Calculated properties

Hf3N6Ta2Ti (space group P3m1); MACE-MPA-0 (machine-learned potential); elastic stiffness constant C44 139.2 GPa; polycrystalline Poisson's ratio ν (Hill average) 0.269; isotropic aggregate V_P 6.281 km s⁻¹; polycrystalline transverse sound velocity 3.531 km s⁻¹; θ_D^el 526.7 K
C10H12N4O5S (space group P1); HSE06+D3; theoretical direct gap E_g,dir 4.349 eV
Fe7Co5PdNi (space group P4mm); r2SCAN meta-GGA; theoretical VBM–CBM gap 0.00 eV
Mg6O8Sn (space group Fm-3m), ε_biax = +1.5% in the (001) plane; r2SCAN meta-GGA; theoretical direct gap E_g,dir 4.471 eV
Mg3CdSnO6 (space group R3m); MS-B86bl (remark: doubtful: it includes the strain energy of another functional's geometry); formation energy from the elements -1.69 eV atom⁻¹
C3Ge7Si2 (space group P3m1); r2SCAN meta-GGA; reflectance at 589 nm 30.39 %; 589 nm refractive index 3.433; 193 nm refractive index 1.759; 193 nm extinction coefficient 2.907
Fe5Mn3 (space group I4/mmm); MACE-MPA-0 (machine-learned potential); G_VRH 83.72 GPa; isotropic Young's modulus in the Voigt–Reuss–Hill (VRH) scheme 199.2 GPa; elastic stiffness constant C11 265.1 GPa; elastic stiffness constant C12 -23.12 GPa; elastic stiffness constant C13 83.75 GPa; elastic stiffness constant C33 144.7 GPa
Ba4O9Ta2 (space group P6_3/m); TASK; theoretical direct gap E_g,dir 5.501 eV
BGa2Mn2Y2 (space group C2/m); HISS (remark: doubtful: it relaxed to a cell whose proportions differ from the given one's by over 8%); theoretical VBM–CBM gap 0.00 eV
InPd3Sc4 (space group R-3m); r2SCAN+rVV10; theoretical VBM–CBM gap 0.00 eV
C12H12S4 (space group P2_1/c), at a pressure of 1 GPa; optB88-vdW; harmonic average of the effective mass of holes over crystal directions 0.807 mₑ
selenium monosulfide (space group P1), +3% biaxial strain parallel to (001), zero out-of-plane strain; rMGGAC; electron effective mass m* 1.06 mₑ
C7H7ClO4 (space group P-1); HSE06+D3(BJ); electron effective mass m* 5.88 mₑ
AlF3Nb (space group Pm-3m); DFT (PBEsol); V/N 14.9 Å^3/atom
B4NP2As (space group Pmm2); DFT (PBEsol) (remark: without LO-TO splitting); maximum zone-center phonon frequency (no LO-TO splitting) 865 cm-1
V7Rh (space group I4/mmm); MACE-MPA-0 (machine-learned potential); V/N 13.4 Å^3/atom
Al4CuRu (space group C2/m); r2SCAN+rVV10; formation energy from the elements -0.39 eV atom⁻¹
strontium hexaboride (space group Pm-3m); r2SCAN meta-GGA; formation energy from the elements -0.53 eV atom⁻¹; vs observed: formation enthalpy -50.4 kcal/mol (298 K)
Cu3PO4 (space group P-3m1); r2SCAN+D3(BJ); formation energy from the elements -1.30 eV atom⁻¹
Ni5PtSi3 (space group Amm2); HSE06 hybrid DFT (remark: doubtful: it includes the strain energy of another functional's geometry); formation energy from the elements -0.62 eV atom⁻¹
Na3VTe4 (space group R3m); DFT (PBEsol) (remark: without LO-TO splitting); maximum zone-center phonon frequency (no LO-TO splitting) 278 cm-1
V6CrGe (space group Pm-3); DFT (PBEsol); density of states N(E) averaged over approximately E_F ± 0.2 eV 0.829 states/eV per atom
Ca2RuZnO6 (space group I4/m); HSE06 hybrid DFT; formation energy from the elements -1.81 eV atom⁻¹
MgMn4Se2Te3 (space group I-4m2); MACE-MPA-0 (machine-learned potential); bulk modulus B 41 GPa